Crystal & Space group & Case & Theory & Heat of solution of Cu [eV] & Heat of solution of Cu at saturation [eV] & Change of volume by one atom of Cu [Å³] & Excess of the heat at saturation over that from the element [eV] \\
\hline
Ta$_{2}$VRe$_{3}$ & P6$_{3}$/mmc & isolated Cu impurity & r²SCAN & -0.20 & -0.20 & -2.7 & 0.00 \\
Hf$_{5}$Ta$_{2}$W$_{2}$C$_{9}$ & P$\bar{3}$m1 & isolated Cu impurity & r²SCAN & 2.90 & 2.90 & 9.6 & 0.00 \\
Ti$_{2}$V$_{3}$B$_{2}$N$_{3}$ & Cmmm & isolated Cu impurity & r²SCAN & 2.22 & 2.22 & 1.0 & 0.00 \\
ScTiCN & R3m & dilute Cu solute & r²SCAN & 1.16 & 1.40 & 12.1 & 0.24 \\
TaVB2 & Pmc21 & dilute Cu solute & r²SCAN & 1.97 & 1.97 & 0.4 & 0.00 \\
Hf$_{2}$Zr$_{2}$NbC$_{4}$N & P6$_{3}$/mmc & isolated Cu impurity & r²SCAN & 2.61 & 2.61 & -0.8 & 0.00 \\
Ta$_{4}$BC$_{3}$ & Cmcm & isolated Cu impurity & r²SCAN & 2.00 & 2.00 & 7.3 & 0.00 \\
Ti$_{2}$BN & Cmcm & isolated Cu impurity & r²SCAN & 1.78 & 1.81 & 7.7 & 0.02 \\
Ti$_{8}$C$_{3}$N$_{4}$ & P4$_{3}$32 & isolated Cu impurity & r²SCAN & 3.22 & 3.25 & 8.7 & 0.02 \\
Sc3HfZrCN4 & I4mm & dilute Cu solute & r²SCAN & 2.94 & 2.94 & 0.4 & 0.00 \\
SrB$_{2}$C$_{2}$ & P4/mbm & isolated Cu impurity & r²SCAN & 2.91 & 2.99 & 7.2 & 0.08 \\
HfVSi$_{2}$ & Pbam & isolated Cu impurity & r²SCAN & -0.06 & 0.23 & -3.2 & 0.28 \\